- bare, unpassivated (001) surface of the C54 polymorph of TiSi2, surface Si atom (bonded to 4 Ti and 2 Si, and to Sn of the adsorbate; level with the adsorbate-free surface's top heavy atom) beside intact adsorbed Sn(NMe2)4, coverage = 0.64/nm2: r2SCAN+rVV10 (remark: the thin slab distorts; the surface is metastable, as it has a lower form; partly dissociated, with a bond stretched by over 18%; at best metastable, as a reacted form is lower) shortest bond length Si-Ti 2.55 Å, longest bond length Si-Ti 2.94 Å, shortest bond length Si-Si 2.60 Å, longest bond length Si-Si 2.62 Å, bond length Si-Sn (to the adsorbate) 2.79 Å